Computed values

With HSE06 (relaxed in HSE06), we obtain for oxygen vacancy (V_O) in amorphous indium tin oxide with In:Sn = 9:1 (Fermi level at the conduction band edge, relative to ½O2) (remark: a learned potential made the glass; not checked against measurements) a σ(E_f) over sites, q = +2 of 0.64 eV. Calculations on one H sitting in an O vacancy of amorphous Ga-Sn oxide having Ga:Sn = 1:1 (EF at the conduction band edge, referenced to half the total energies of O2 and H2) with DFT-HSE06 (remark: a learned potential made the glass; not checked against measurements; some of its traps are shallow in r2SCAN, and may ionise in a larger cell; at some sites another trap is over 1 eV lower) yield a σ(E_f) over sites, q = -1 of 0.68 eV. Calculations on a substitutional chlorine impurity (Cl_O) in amorphous In-Ga-Zn-O of composition In:Ga:Zn = 1:4:1 (EF at the conduction band edge, referenced to half the total energies of Cl2 and O2) with HSE06 (relaxed in HSE06) (remark: a learned potential made the glass; not checked against measurements) yield a σ(E_f) over sites, q = +1 of 0.50 eV. Calculations on oxygen vacancy (V_O) in amorphous indium aluminum zinc oxide with In:Al:Zn = 3:1:2 (Fermi level at the conduction band edge, relative to ½O2) with DFT-r2SCAN (remark: a learned potential made the glass; not checked against measurements; some of its traps are shallow in r2SCAN, and may ionise in a larger cell) yield a σ(E_f) over sites, q = 0 of 0.81 eV. With HISS, we obtain for amorphous indium yttrium oxide (In:Y = 5:1 in atomic ratio) with interstitial hydrogen (Fermi level at the conduction band edge, relative to ½H2) (remark: a learned potential made the glass; not checked against measurements; some of its traps are shallow in r2SCAN, and may ionise in a larger cell) a σ(E_f) over sites, q = -1 of 0.39 eV.